| Compound | Space group | Functional | Shear modulus G [GPa] | Young modulus [GPa] |
|---|---|---|---|---|
| ZrTa5C6 | C2/m | r2SCAN | 223 | 543 |
| Ge2TeSe | R-3m | r2SCAN | 47 | 110 |
| Re2Se3S | P-1, no. 2 | r²SCAN+rVV10 | 35 | 87 |
| lutetium indium oxide Lu3In5O12 | Ia-3d, no. 230 | r2SCAN | 56 | 150 |
| Mg2Ga2Se2S3 | P-3m1 | r2SCAN | 19 | 47 |
| cubic perovskite BaVO3 | - | r2SCAN | 109 | 274 |
| CrB-type NbB | - | PBEsol | 212 | 507 |
| Tb2O2Te | I4/mmm, no. 139 | r2SCAN | 44 | 112 |